La2WO6 in Pmn21, (100) surface, 11.0 Å film / HISS+SOC / calculated direct gap Eg,dir: 4.939 eV
orthorhombic Hg2Zn3S5(100) slab in Imm2, 5.9 Å film / DFT-PBEsol / calculated direct gap Eg,dir: 1.658 eV